First-principles data

NbWNi2Ge2 (Pmn21); DFT-LDA (remark: doubtful: it includes the strain energy of another functional's geometry); energy of mixing from NbNiGe and WNiGe in the Pnma structure: -11.70 meV/atom